First-principles data

| Crystal | Symmetry | System | Method | Remark | Result |
|---|---|---|---|---|---|
| dissociation of gaseous Nb(OH)4 into Nb(OH)3 and OH | - | - | CCSD(T)//ωB97X-D3(BJ) | not checked against measurements; a ground state's spin is unsure | BDE(0 K) 4.40 eV |
| solid Sn(C5H8NS2)(Me)2Cl (C5H8NS2 has SMILES S=C([S-])N1CCCC1) | - | molecular crystal, space group P-1, 2 formula units per primitive cell | rev-vdW-DF2 | - | mean Sn–Cl bond distance 2.511 Å; mean Sn–S bond distance 2.654 Å; mean Sn–C bond distance 2.143 Å; intermolecular d_min(S···S) 3.36 Å; smallest intermolecular S–H separation 2.82 Å; intermolecular d_min(H···H) 2.21 Å |
| TaP | I41md | free-standing 1.2 nm diameter [100] nanowire, 24 atoms per repeat, as Ta12P12, in a competing spin state with moments of up to 0.4 μB that sum to 0.17 μB | r2SCAN | not checked against measurements; magnetic here, unlike the bulk, perhaps spuriously; functionals differ widely on its moments; not relaxed again in its lowest spin state; another spin state competes; the k-mesh may miscount a channel | area-normalized axial ballistic conductance of the wire at 300 K 0.263 ×10¹⁵ S/m² |
| α-quartz SiO2 | P3221, trigonal | pair made of a carbon dopant on a silicon site and a silicon vacancy defect (C_Si–Vac_Si), charge -3, spin 1/2, about C1 symmetry, nucleus: O with 1 Si at 1.58 Å, 2.26 Å from the atom with the most spin | r2SCAN on HSE06 geometries | HSE06, which gave the structure, may spread the hole too far; in a test radical the isotropic part was over 25% off the all-electron value | isotropic hyperfine parameter a for ¹⁷O -145 MHz; anisotropic ¹⁷O hyperfine coupling constant b (A∥ = a + 2b) -56.1 MHz |
| reaction CH3C(CH3)O* + O* → CH3C(CH2)O* + OH* on the Ru(0001) surface | - | - | harmonic transition-state theory on rev-vdW-DF2 | this method missed its lab check on barriers; the barrier may be too low, as DFT didn't follow the whole path | log10 of the site-normalized forward rate constant in s⁻¹ at unit coverages, 200 °C 4.0; log10 of the site-normalized forward rate constant in s⁻¹ at unit coverages, 300 °C 5.7; log10 of the site-normalized forward rate constant in s⁻¹ at unit coverages, 400 °C 6.9; common logarithm of the rate constant of the back reaction in s⁻¹ per site, at 300 °C and unit coverages 6.3 |
| wurtzite GaN with B on 16.7% of the cation sites | - | (0001) film at -2% biaxial strain, one quasi-random Ga40B8N48 cell | PBEsol | not checked against measurements | c-axis longitudinal acoustic velocity with piezoelectric stiffening 8.29 km/s |
| InAs (space group F-43m) doped with Te to 1.1×10²¹ cm⁻³ (6.25% substitution of As) | - | periodic array of neutral dopants, at the undoped r2SCAN+rVV10 lattice, no spin-orbit coupling | TASK on r2SCAN geometries | the same calculation in HSE06 missed its lab check | increase in the optical gap ΔE_g,opt (undoped host, rigid bands, equal electron density) 1.528 eV; rigid-band electron optical effective mass of the undoped host at equal carrier density 0.272 mₑ; rigid-band unscreened plasma energy of the pristine host at equal electron density 2.37 eV |
| reaction AlH2(iPr-amd)* → AlH(iPr-amd)* + H* on Al/Ni-terminated NiAl(110) | - | iPr-amd: N,N'-diisopropylacetamidinate | harmonic transition-state theory on rev-vdW-DF2 | this method missed its lab check on barriers | log10 of the rate constant of the forward reaction in s⁻¹ at 200 °C 12.9; log10 of the rate constant of the forward reaction in s⁻¹ at 300 °C 13.0; log10 of the rate constant of the forward reaction in s⁻¹ at 400 °C 13.1; common logarithm of the rate constant of the back reaction in s⁻¹ per site, at 300 °C and unit coverages 11.5; log10 of the reaction probability per incident gas molecule at 300 °C 0.0 |
| isolated C⁰–Y⁰ atom pair | - | lowest electronic state found, classical scattering by the repulsive part of the potential, by centre-of-mass energy | scalar-relativistic LDA | not checked against measurements | momentum-transfer cross section at 100 eV 2.45 Å²; momentum-transfer cross section at 300 eV 1.44 Å²; momentum-transfer cross section at 1000 eV 0.659 Å²; momentum-transfer cross section at 3000 eV 0.284 Å² |
| Si0.5Ge0.5(100)-(2×1) slab with one H adsorbed on each atom of the surface dimers | - | reaction Si-H* + SiMe3(NMe2) → Si-NMe2* + SiHMe3 (SiMe3(NMe2) = (dimethylamino)trimethylsilane), 1.22 nm² cell | ωB97M-V//r2SCAN+rVV10 | r2SCAN+rVV10 missed its lab check on barriers; one random arrangement of the alloy | reaction barrier from the adsorbed state 1.34 eV; apparent activation energy relative to the separated reactants 0.81 eV |
| AlBr3 | P21/c | - | rev-vdW-DF2 | not checked against measurements | ΔE_f (from solid Al and Br₂ gas) -1.33 eV atom⁻¹ |
| surface reaction of acac ligands with adsorbed H2O to adsorbed Hacac and OH on Ir(211) | - | Hacac: acetylacetone (enol), acac: acetylacetonate | harmonic transition-state theory on RPBE//rev-vdW-DF2 | - | log10 of the site-normalized forward rate constant in s⁻¹ at unit coverages, 200 °C 8.5; log10 of the site-normalized forward rate constant in s⁻¹ at unit coverages, 300 °C 9.1; log10 of the site-normalized forward rate constant in s⁻¹ at unit coverages, 400 °C 9.5; common logarithm of the rate constant of the back reaction in s⁻¹ per site, at 300 °C and unit coverages 11.1 |
| amorphous In-Zn oxide (In:Zn = 1:3) | - | In atom (bonded to 5 O; 3.64 Å from the defect) at interstitial H (charge -1; as a hydroxyl; nearest metals In at 2.3 Å, Zn at 2.4 Å, Zn at 2.6 Å, In at 2.7 Å and Zn at 2.7 Å) | r2SCAN | not checked against measurements; a learned potential made the glass; it may ionize in a larger cell; metals trap two of the electrons, and in HSE06 such forms are almost never as stable as charge +1; without the cell's charged background, about 0.2 eV higher per unit of positive charge; with the core hole its sign may differ | initial-state In 1s core-level binding energy shift relative to the In average in the defect-free film 0.16 eV; change in the atom's initial-state In 1s binding energy on introducing the defect 0.22 eV |
| amorphous HfO2 with 6.7 OH per nm² | - | O atom (in Cl2HHfO; bonded to H and Hf, and to Hf of the surface; accepting an H bond from O) of the adsorbed product of the step O-HfCl3* + H2O → O-HfCl2(OH)* + HCl (earlier: HfCl4 binds at O-H and loses Cl as HCl), coverage 0.84 per nm² | PBEsol ΔSCF on r2SCAN+rVV10 geometries | not checked against measurements; one small patch, and a learned potential made the glass; the product may have lower forms | O 1s CLS relative to O coordinated to 2 H in an isolated H2O molecule -3.44 eV |
| gallium-doped Hf0.5Zr0.5O2, antipolar orthorhombic phase (Pbca), 18.8% of cation sites doped, 4.69% of oxygen sites vacant as compensation | - | stress-free, one quasi-random Hf13Zr13Ga6O61 cell | LDA | not checked against measurements | energy difference from the polar Pca2_1 phase, E − E(Pca2_1) -11.5 meV per formula unit |
| polar orthorhombic (Pca21) HfO2 with Y on 6.25% of the cation sites and Ta on 6.25% of the cation sites | - | (001) film at -2% biaxial strain, one quasi-random Hf28Y2Ta2O64 cell | PBEsol | not checked against measurements | a lattice parameter 5.130 Å; lattice parameter b 4.929 Å; lattice constant c 5.124 Å |
| the reaction Rh(CH3)(PF3)2* + H* → Rh(PF3)2* + CH4* on Rh(111) | - | - | harmonic transition-state theory on RPBE//rev-vdW-DF2 | - | log10 of the site-normalized forward rate constant in s⁻¹ at unit coverages, 200 °C 7.1; log10 of the site-normalized forward rate constant in s⁻¹ at unit coverages, 300 °C 8.2; log10 of the site-normalized forward rate constant in s⁻¹ at unit coverages, 400 °C 9.0; common logarithm of the rate constant of the back reaction in s⁻¹ per site, at 300 °C and unit coverages 1.3 |
| a-In–Ga–Zn–O with cation ratio In:Ga:Zn = 1:2:1 | - | In atom (bonded to 6 O; 3.02 Å from the defect) at an O vacancy holding two H (charge +2; as one H on metal and a hydroxyl; the missing O was bonded to 1 Ga and 3 Zn; nearest metals Zn at 1.8 Å, Zn at 1.9 Å, Zn at 2.1 Å, Ga at 2.4 Å and In at 3.4 Å) | HSE06 on r2SCAN geometries | such values missed their lab check, which had only other elements; a learned potential made the glass | ¹¹⁵In C_Q 271 MHz |
| bare Co(0001) | - | Ga atom (in CH3Ga; bonded to C, and to 3 Co of the surface) of reacted GaMe3 (split into CH3Ga (on Co) and 2 × CH3 (on Co)), coverage 1.19 per nm² | r2SCAN ΔSCF on r2SCAN+rVV10 geometries | not checked against measurements; other products may be lower | core-level Ga 2p3/2 binding-energy shift (relative to Ga bonded to 3 C in gaseous GaMe3, after adding the adsorbate-free surface's work function) -1.77 eV; initial-state part of the Ga 2p3/2 shift (relative to Ga bonded to 3 C in gaseous GaMe3, after adding the adsorbate-free surface's work function) 1.63 eV; final-state (screening) part of the Ga 2p3/2 shift (relative to Ga bonded to 3 C in gaseous GaMe3, after adding the adsorbate-free surface's work function) -3.40 eV |
| amorphous indium zinc oxide with an atomic In:Zn ratio of 1:1 | - | O atom (bonded to 1 In and 3 Zn at 1.93 to 2.12 Å), defect-free, quenched sample 3 | r2SCAN | such values missed their lab check; a learned potential made the glass | ¹⁷O quadrupole coupling C_Q (eQV_zz/h) 2.84 MHz; electric field gradient asymmetry parameter 0.25 |
| polar orthorhombic (Pca21) Hf0.5Zr0.5O2 with Gd on 6.25% of the cation sites, Sc on 6.25% of the cation sites and compensating vacancies on 3.12% of the O sites | - | stress-free, one quasi-random Hf14Zr14Gd2Sc2O62 cell, lowest unconstrained path found for polarization reversal in 32 formula units | PBEsol | not checked against measurements; the polar phase is strongly distorted | barrier height for polarization switching 34.4 meV per formula unit |
| aqueous cleavage of the P-O bond of [PH(O)2-OCH2CH3]⁻ by OH⁻ | - | 3 further explicit waters, etchant at 1 mol/L, associative path | ωB97M-V/C-PCM//B3LYP-D4 | this method missed its lab check; continuum solvation is poor at so high a charge | G_rel of the reactant complex (RC) at 25 °C, with the infinitely separated reactants set to zero 26.3 kJ/mol; Gibbs free energy of the intermediate (adduct) relative to the separated reactants at 25 °C 127.8 kJ/mol; Gibbs free energy of the product complex relative to the separated reactants at 25 °C -19.9 kJ/mol |
| α-TiAu | - | r2SCAN structure | r2SCAN + SOC + Boltzmann transport with a constant mean free path | not checked against measurements | three-axis average of the transverse orbital MR at a field-mean free path product of 100 T nm 0.66 %; three-axis average of the transverse orbital MR at a field-mean free path product of 1000 T nm 22 %; relative resistivity change from orbital motion in a longitudinal magnetic field, averaged over three axes at Bℓ = 100 T nm 0.13 %; relative resistivity change from orbital motion in a longitudinal magnetic field, averaged over three axes at Bℓ = 1000 T nm 4.0 % |
| O_i in a supercell of m-HfO2(001) between TaC(001) electrode slabs | - | 2.1 Å from the electrode's outer plane at interface 2, 7.5×10¹³ per cm² | r2SCAN | one site in one model; only its sign was checked against measurements | electron barrier shift (positive for an increase in effective work function) 0.16 eV |